Simulation summary

- BaPbSr₂Hf₄O₁₂ (I4/mmm): HSE06 (remark: doubtful: it includes the strain energy of another functional's geometry) energy of mixing ΔE_mix (reference states: BaSrHf₂O₆ and PbSrHf₂O₆, both in space group P4/mmm) -0.073 meV/atom